First-principles data

| Crystal | Symmetry | Case | Method | Calculated bandgap energy [eV] |
|---|---|---|---|---|
| orthorhombic Sc₄CP₂(010) surface | Pbam | film 10.3 angstroms in thickness | HSE06 | 0.00 |
| V2NbTa2C5 | I4/mmm | (110) surface, 6.5 Å film | HSE06 | 0.00 |
| tetragonal GaAl₄As₃Sb₂(100) surface | I4̄m2 | film 6.2 angstroms in thickness | HSE06 | 0.52 |
| LaYAu₄ | - | (101)-oriented slab, thickness ~10 Å, Cu replacing the outermost Au atoms | HSE06 | 0.00 |